Simulation summary

Formula & Space group & Functional & Remark & Orientationally averaged effective hole mass (harmonic average) [m0] \\
\hline
Al2Se3S2 & Cm & DFT-LDA & - & 2.229 \\
Ge2H6Zn & P21/c & DFT-LDA & - & 1.022 \\
K3NaAu2Sb2 & Pm & r2SCAN meta-GGA & - & 1.002 \\
ScInAl2N4 & Cmmm & r2SCAN meta-GGA & doubtful & 0.517 \\